DFT results

DFT (r2SCAN) predicts that an In atom (neighbours O at 2.18, 2.19, 2.20, 2.20 and 2.23 Å; H at 1.92 Å; nearest metal In at 3.03 Å; 1.92 Å from the defect) at an O vacancy holding one H (charge -1; as H on metal; the missing O was bonded to 3 In; nearest metals In at 1.7 Å, In at 1.9 Å, In at 2.2 Å, In at 3.3 Å and In at 3.7 Å) in amorphous In-Zn-O with In:Zn = 2:1 (remark: such values missed their lab check, which had only other elements; a learned potential made the glass; it may ionize in a larger cell; metals trap two of the electrons, and in HSE06 such forms are almost never as stable as charge +1) has a ¹¹⁵In quadrupolar coupling constant C_Q of 94 MHz and an asymmetry parameter η of the electric field gradient tensor of 0.62.